First-principles data

Crystal; System; Theory; Remark; Core-level C 1s binding-energy shift (relative to C bonded to H, 2 C and Zr in gaseous ZrCp(NMe2)3) [eV]; Initial-state part of the C 1s shift (relative to C bonded to H, 2 C and Zr in gaseous ZrCp(NMe2)3) [eV]; Final-state (screening) part of the C 1s shift (relative to C bonded to H, 2 C and Zr in gaseous ZrCp(NMe2)3) [eV]
α-cristobalite SiO₂(101) with 4.9 Q³ silanols/nm²; "C atom (in C7H12NZr; bonded to H, 2 C and Zr; one of 5 alike) of the adsorbed product of the step O-Zr(C5H5)(NMe2)2* → O-ZrH(C5H5)(NMe2)* + MeN=CH2 (earlier: ZrCp(NMe2)3 binds at O-H and loses NMe2 as HNMe2), surface concentration Γ = 0.61 nm⁻²"; r2SCAN ΔSCF on r2SCAN+rVV10 geometries; "not checked against measurements; the product may have lower forms"; 0.55; 1.05; -0.50